First-principles data

Fe2KSe2 in I4/mmm was studied in PBEsol, where its enthalpy of formation equals -0.49 eV per atom.
Pb₆Zn₄Se₂TeS₇ in Pm, No. 6 was studied in PET-OMat-S (machine-learned potential), where its enthalpy of formation equals -0.53 eV per atom.
inverse Heusler Fe₂CoGe was studied in PBEsol, where its enthalpy of formation equals -0.19 eV per atom.
Within r²SCAN, NbTa₂W₅ in Pm, No. 6 is found to have an enthalpy of formation of -0.07 eV per atom.